1. InGaZnO4 quenched into the amorphous state at 3 K ps⁻¹, In atom (with a share of the trapped electrons; neighbours O at 2.13, 2.16, 2.20 and 2.32 Å; nearest metal Ga at 3.11 Å; 1.41 Å from the defect) at an O vacancy (charge 0; the missing O was bonded to 3 In and 1 Zn; nearest metals In at 1.4 Å, In at 2.0 Å, In at 2.7 Å, Zn at 2.7 Å and Ga at 3.1 Å): HSE06 ΔSCF on r2SCAN geometries (remark: not checked against measurements; a learned potential made the glass; it may ionize in a larger cell) core-level In 3d binding-energy shift (relative to its element's mean in the defect-free film) -0.91 eV
2. In2O3 (amorphous), In atom (with a share of the trapped electrons; neighbours O at 2.12, 2.16, 2.21, 2.35 and 2.63 Å; nearest metal In at 3.11 Å; 2.0 Å from the defect) at an O vacancy (charge 0; the missing O was bonded to 4 In; nearest metals In at 2.0 Å, In at 2.0 Å, In at 2.4 Å, In at 2.7 Å and In at 4.0 Å): HSE06 ΔSCF on r2SCAN geometries (remark: not checked against measurements; a learned potential made the glass; it may ionize in a larger cell) core-level In 3d binding-energy shift (relative to its element's mean in the defect-free film) -0.46 eV